{"compound": "a-In–Ga–Zn–O with cation ratio In:Ga:Zn = 3:1:1", "system": "In atom (bonded to 6 O; 2.93 Å from the defect) at an O vacancy holding two H (charge 0; as two H on metals; the missing O was bonded to 2 In and 1 Ga; nearest metals In at 1.8 Å, Ga at 2.0 Å, In at 2.9 Å, Zn at 3.1 Å and In at 3.3 Å)", "method": "r2SCAN meta-GGA", "remark": "such values missed their lab check, which had only other elements; a learned potential made the glass; includes a lasting rearrangement of the glass", "¹¹⁵In quadrupolar coupling constant C_Q [MHz]": 154, "quadrupolar asymmetry": 0.75}
{"compound": "amorphous In-Ga mixed oxide with a molar In-to-Ga ratio of 1:1", "system": "In atom (neighbours O at 2.05, 2.10, 2.14 and 2.35 Å; H at 1.80 Å; nearest metal Ga at 3.15 Å; 1.8 Å from the defect) at interstitial H (charge -1; as H on metal; nearest metals In at 1.8 Å, In at 2.0 Å, Ga at 3.1 Å, Ga at 3.5 Å and Ga at 3.7 Å)", "method": "LAK on r2SCAN geometries", "remark": "such values missed their lab check, which had only other elements; a learned potential made the glass; usually not the lowest form at this charge", "¹¹⁵In quadrupolar coupling constant C_Q [MHz]": 180, "quadrupolar asymmetry": 0.43}
{"compound": "amorphous In-Ga mixed oxide with a molar In-to-Ga ratio of 1:2", "system": "In atom (bonded to 5 O; 3.28 Å from the defect) at an O vacancy holding two H (charge +2; as one H on metal and a hydroxyl; the missing O was bonded to 2 Ga; nearest metals Ga at 1.8 Å, Ga at 2.0 Å, Ga at 2.7 Å, In at 3.3 Å and In at 3.5 Å)", "method": "LAK on r2SCAN geometries", "remark": "such values missed their lab check, which had only other elements; a learned potential made the glass", "¹¹⁵In quadrupolar coupling constant C_Q [MHz]": 259}
{"compound": "amorphous In-Ga mixed oxide with a molar In-to-Ga ratio of 2:1", "system": "In atom (neighbours O at 2.06, 2.07, 2.29 and 2.39 Å; H at 1.72 Å; nearest metal In at 3.17 Å; 1.72 Å from the defect) at an O vacancy holding two H (charge 0; as two H on metals; the missing O was bonded to 2 In and 1 Ga; nearest metals Ga at 1.9 Å, In at 2.0 Å, In at 2.1 Å, In at 3.4 Å and In at 3.8 Å)", "method": "LAK on r2SCAN geometries", "remark": "such values missed their lab check, which had only other elements; a learned potential made the glass; the structure isn't a minimum in HSE06; includes a lasting rearrangement of the glass", "¹¹⁵In quadrupolar coupling constant C_Q [MHz]": -416, "quadrupolar asymmetry": 0.70}